First-principles data

## WMoPt2 (#123)
r2SCAN results
Debye temperature Θ_D from the average sound velocity: 387.4 K

## Hf2GaC (#160)
HSE03 results
volume: 16.4 A^3/atom

## PdAg2Br6 (P-31m)
PBE0 results
calculated smallest direct gap: 1.574 eV

## LiAgGa2S4 (#121)
r2SCAN results
frequency of the lowest Γ-point optical mode (negative values denote imaginary frequencies): 60.37 cm^-1